First-principles data

Compound, Symmetry, Theory, Remark, Enthalpy of mixing ΔH_mix from the I4/mmm end members Co2HfSi2 and Co2HfGe2 [meV/atom]
ordered Co2HfSi0.5Ge1.5, No. 38, optB88-vdW, doubtful: it includes the strain energy of another functional's geometry, 0.271